r²SCAN+rVV10, from the optical spectrum gives Sr2CaAg2O5 in Immm an intraband plasma energy ħω_p of 2.97 eV.